Simulation summary

HISS predicts that nitrogen substituting for oxygen near the interface of amorphous HfO2 on amorphous InGaZn4O7 (interface 2, depth 6.5 Å into a-InGaZn4O7, CN(Ga) = 1, CN(In) = 1, CN(Zn) = 2) (remark: one site in one model; a metastable level in HSE06; the same calculation in HSE06 missed its lab check) has a transition level above valence band of amorphous InGaZn4O7 (0/-1) of 2.06 eV.